Computed values

hydroxylated monoclinic HfO2(-111), with 2.3 terminal OH and 2.3 bridging OH per nm², O atom (in C6H18HfN3O3; bonded to H and O; donating an H bond to O) of the adsorbed product of the step O-Hf(NMe2)3* + O3 → O-Hf(NMe2)2(NMeCH2-OOOH)* (earlier: Hf(NMe2)4 binds at O-H and loses NMe2 as HNMe2), coverage 0.76 per nm² / r2SCAN ΔSCF on r2SCAN+rVV10 geometries (remark: not checked against measurements; the product may have lower forms) / initial-state part of the O 1s shift (relative to O bonded to O in gaseous O3): -1.15 eV
TMS-functionalized α-cristobalite SiO2(101) with 2.4 O-TMS and 2.4 OH per nm², O atom (in O3; bonded to O, and to C of the surface; accepting an H bond from O) of reacted O3 (turned into CH3O3 (with CH3 from the slab, on Si)), adsorbed at a surface density of 0.61 × 10¹⁴ per cm² / r2SCAN ΔSCF on r2SCAN+rVV10 geometries (remark: its lab check passed, but had no case like this; one of several forms of this termination; other products may be lower) / initial-state part of the O 1s shift (relative to the substrate's own line): 2.04 eV
hydroxylated α-Al2O3 (0001) facet with bridge-bonded OH at a surface concentration of 15.3/nm², surface O atom (bonded to H and Al, and to Mo of the adsorbate; donating 2 H bonds to O; 0.7 Å above the adsorbate-free surface's top heavy atom) beside intact adsorbed MoOCl4, adsorbed at a surface density of 0.73 × 10¹⁴ per cm² / r2SCAN ΔSCF on r2SCAN+rVV10 geometries (remark: its lab check passed, but had no case like this; a bond of the surface opens) / initial-state part of the O 1s shift (relative to the substrate's own line): 2.45 eV
amorphous InGaZnO4 surface with OH at an areal density of 6.9 nm⁻², O atom (in ClMoO2; bonded to Mo; accepting an H bond from O; one of 2 alike) of the adsorbed product of the step O-H* + MoO2Cl2 → O-MoO2Cl* + HCl, adsorbed at a surface density of 0.86 × 10¹⁴ per cm² / r2SCAN ΔSCF on r2SCAN+rVV10 geometries (remark: its lab check passed, but had no case like this; one small patch, and a learned potential made the glass; the surface is metastable, as it has a lower form; the product may have lower forms) / initial-state part of the O 1s shift (relative to the substrate's own line): 1.27 eV
bare Si(100) p(2×2) surface with tilted dimers, O atom (in ClMoO2; bonded to Mo) of the adsorbed product of the step MoO2Cl2 → MoO2Cl* + Cl*, adsorbed at a surface density of 0.85 × 10¹⁴ per cm² / r2SCAN ΔSCF on r2SCAN+rVV10 geometries (remark: not checked against measurements; the product may have lower forms) / initial-state part of the O 1s shift (relative to O bonded to Mo in gaseous MoO2Cl2): -0.25 eV
hydroxyl-covered hexagonal La2O3(0001) bearing 10.0 OH groups per square nanometer, O atom (in ClMoO2; bonded to Mo) of the adsorbed product of the step O-H* + MoO2Cl2 → O-MoO2Cl* + HCl, adsorbed at a surface density of 0.83 × 10¹⁴ per cm² / r2SCAN ΔSCF on r2SCAN+rVV10 geometries (remark: its lab check passed, but had no case like this; one of several forms of this termination; the surface is metastable, as it has a lower form; the substrate's O line converged slowly; the product may have lower forms) / initial-state part of the O 1s shift (relative to the substrate's own line): 2.28 eV